Simulation summary

DFT-LDA run on Ca4Pt (Pm-3m) finished: ΔEf = -0.43 eV per atom
DFT-LDA run on Sr4ZnTl (P4/mmm) (remark: doubtful: it includes the strain energy of another functional's geometry) finished: ΔEf = -0.22 eV per atom
DFT-LDA run on AsP₂Ta₃ (Fdd2, No. 43) (remark: doubtful: it includes the strain energy of another functional's geometry) finished: ΔEf = -0.86 eV per atom
r2SCAN meta-GGA run on HfNiPtZn (F4̄3m, No. 216) finished: ΔEf = -0.68 eV per atom